DFT results

r²SCAN+rVV10 run on amorphous GeO2, reaction Ge-O + HF → Ge-F + H-O of one molecule with one Ge-O bond, at one 1.76 Å bond picked as typical, with the attacked Ge bonded to O at 1.75, O at 1.76, O at 1.77 and O at 1.77 Å, and the leaving O to 2 Ge at an angle of 126° to the bond, in the product (remark: a learned potential made the glass; the attacked bond doesn't fully break) finished: Ge···O separation of the attacked centre and the leaving atom = 2.12 angstrom, Ge···F separation of the attacked centre and the guest molecule's F = 1.77 angstrom, distance between the attacking molecule's fluorine and the transferring hydrogen = 2.56 angstrom, leaving O–transferred H separation = 1.00 angstrom